1. chalcopyrite-type zinc tin phosphide: HSE complexity factor of the holes in HSE06 1.9, hole mass in HSE06, in the lightest direction 0.46 mₑ, hole mass in HSE06, in the heaviest direction 0.50 mₑ, least vertical distance from the holes' band to the next, near its edge, in HSE06 0.01 eV, assured complexity factor of the holes in HSE06 1.9, assured density-of-states mass of the holes in HSE06 0.73 mₑ
2. Ca6TiO8 (Fm-3m): HSE complexity factor of the holes in HSE06 1.6, hole mass in HSE06, in the lightest direction 3.31 mₑ, hole mass in HSE06, in the heaviest direction 3.31 mₑ, least vertical distance from the holes' band to the next, near its edge, in HSE06 0.00 eV, assured complexity factor of the holes in HSE06 1.6, assured density-of-states mass of the holes in HSE06 4.45 mₑ
3. SrCaYRuO6 (Pc): HSE (remark: without spin-orbit coupling) complexity factor of the holes in HSE06 1.1, hole mass in HSE06, in the lightest direction 2.33 mₑ, hole mass in HSE06, in the heaviest direction 24.81 mₑ, least vertical distance from the holes' band to the next, near its edge, in HSE06 0.12 eV, assured complexity factor of the holes in HSE06 1.1, assured density-of-states mass of the holes in HSE06 3.29 mₑ
4. Rb2CdSnO4 (I-4): HSE complexity factor of the holes in HSE06 0.9, hole mass in HSE06, in the lightest direction 1.72 mₑ, hole mass in HSE06, in the heaviest direction 3.29 mₑ, least vertical distance from the holes' band to the next, near its edge, in HSE06 0.32 eV, assured complexity factor of the holes in HSE06 0.9, assured density-of-states mass of the holes in HSE06 2.40 mₑ
5. defect chalcopyrite zinc indium telluride: HSE complexity factor of the holes in HSE06 1.0, hole mass in HSE06, in the lightest direction 0.51 mₑ, hole mass in HSE06, in the heaviest direction 0.55 mₑ, least vertical distance from the holes' band to the next, near its edge, in HSE06 0.04 eV, assured complexity factor of the holes in HSE06 1.0, assured density-of-states mass of the holes in HSE06 0.53 mₑ
6. CuAl3P2Se2 (P-4m2): HSE complexity factor of the holes in HSE06 1.3, hole mass in HSE06, in the lightest direction 0.89 mₑ, hole mass in HSE06, in the heaviest direction 1.84 mₑ, least vertical distance from the holes' band to the next, near its edge, in HSE06 0.04 eV, assured complexity factor of the holes in HSE06 1.3, assured density-of-states mass of the holes in HSE06 1.30 mₑ
7. Sr2Zn2As3 (C2/m): HSE complexity factor of the holes in HSE06 4.5, hole mass in HSE06, in the lightest direction 0.19 mₑ, hole mass in HSE06, in the heaviest direction 5.39 mₑ, least vertical distance from the holes' band to the next, near its edge, in HSE06 0.41 eV, assured complexity factor of the holes in HSE06 4.5, assured density-of-states mass of the holes in HSE06 1.16 mₑ
8. AgRhS2 (P2_1/m): HSE complexity factor of the holes in HSE06 4.6, hole mass in HSE06, in the lightest direction 1.39 mₑ, hole mass in HSE06, in the heaviest direction 2.50 mₑ, least vertical distance from the holes' band to the next, near its edge, in HSE06 0.12 eV, assured complexity factor of the holes in HSE06 3.7, assured density-of-states mass of the holes in HSE06 4.31 mₑ
9. CuBS2 (I-42d): HSE complexity factor of the holes in HSE06 0.9, hole mass in HSE06, in the lightest direction 0.70 mₑ, hole mass in HSE06, in the heaviest direction 0.94 mₑ, least vertical distance from the holes' band to the next, near its edge, in HSE06 0.24 eV, assured complexity factor of the holes in HSE06 0.9, assured density-of-states mass of the holes in HSE06 0.80 mₑ
10. beta-lithium metatitanate: HSE complexity factor of the holes in HSE06 5.6, hole mass in HSE06, in the lightest direction 1.09 mₑ, hole mass in HSE06, in the heaviest direction 2.83 mₑ, least vertical distance from the holes' band to the next, near its edge, in HSE06 0.00 eV, assured complexity factor of the holes in HSE06 4.0, assured density-of-states mass of the holes in HSE06 4.23 mₑ
11. Ga3PSe3 (Pmn21): HSE complexity factor of the holes in HSE06 3.3, hole mass in HSE06, in the lightest direction 0.30 mₑ, least vertical distance from the holes' band to the next, near its edge, in HSE06 0.04 eV, assured complexity factor of the holes in HSE06 3.3, assured density-of-states mass of the holes in HSE06 1.72 mₑ, complexity factor of the electrons in HSE06 1
12. Tl2Hg3Te4 (C2/c): HSE complexity factor of the holes in HSE06 1.1, hole mass in HSE06, in the lightest direction 0.21 mₑ, hole mass in HSE06, in the heaviest direction 1.24 mₑ, least vertical distance from the holes' band to the next, near its edge, in HSE06 0.40 eV, assured complexity factor of the holes in HSE06 1.1, assured density-of-states mass of the holes in HSE06 0.44 mₑ
13. CuInSiSe4 (I-4): HSE complexity factor of the holes in HSE06 0.7, hole mass in HSE06, in the lightest direction 0.63 mₑ, hole mass in HSE06, in the heaviest direction 0.99 mₑ, least vertical distance from the holes' band to the next, near its edge, in HSE06 0.12 eV, assured complexity factor of the holes in HSE06 0.7, assured density-of-states mass of the holes in HSE06 0.56 mₑ
14. ZnAlSbTe (Pmn2_1): HSE complexity factor of the holes in HSE06 1.2, hole mass in HSE06, in the lightest direction 0.29 mₑ, hole mass in HSE06, in the heaviest direction 0.67 mₑ, least vertical distance from the holes' band to the next, near its edge, in HSE06 0.03 eV, assured complexity factor of the holes in HSE06 1.2, assured density-of-states mass of the holes in HSE06 0.48 mₑ
15. chalcopyrite AgGaS2 (I-42d): HSE complexity factor of the holes in HSE06 1.3, hole mass in HSE06, in the lightest direction 0.63 mₑ, hole mass in HSE06, in the heaviest direction 1.16 mₑ, least vertical distance from the holes' band to the next, near its edge, in HSE06 0.21 eV, assured complexity factor of the holes in HSE06 1.3, assured density-of-states mass of the holes in HSE06 1.06 mₑ
16. Cd2OTe (I-42d): HSE complexity factor of the holes in HSE06 2.6, hole mass in HSE06, in the lightest direction 1.00 mₑ, hole mass in HSE06, in the heaviest direction 2.09 mₑ, least vertical distance from the holes' band to the next, near its edge, in HSE06 0.32 eV, assured complexity factor of the holes in HSE06 2.6, assured density-of-states mass of the holes in HSE06 2.92 mₑ
17. Ag3AsSe4 (Pmn2_1): HSE complexity factor of the holes in HSE06 2.1, hole mass in HSE06, in the lightest direction 0.38 mₑ, hole mass in HSE06, in the heaviest direction 9.46 mₑ, least vertical distance from the holes' band to the next, near its edge, in HSE06 0.00 eV, assured complexity factor of the holes in HSE06 1.9, assured density-of-states mass of the holes in HSE06 1.18 mₑ
18. CaY2O4 (Cmce): HSE complexity factor of the holes in HSE06 2.1, hole mass in HSE06, in the lightest direction 0.85 mₑ, hole mass in HSE06, in the heaviest direction 48.88 mₑ, least vertical distance from the holes' band to the next, near its edge, in HSE06 0.28 eV, assured complexity factor of the holes in HSE06 2.0, assured density-of-states mass of the holes in HSE06 2.60 mₑ
19. Pb5Zr3Ti2O15 (Cm): HSE complexity factor of the holes in HSE06 1.6, hole mass in HSE06, in the lightest direction 0.46 mₑ, hole mass in HSE06, in the heaviest direction 1.10 mₑ, least vertical distance from the holes' band to the next, near its edge, in HSE06 0.13 eV, assured complexity factor of the holes in HSE06 1.3, assured density-of-states mass of the holes in HSE06 0.86 mₑ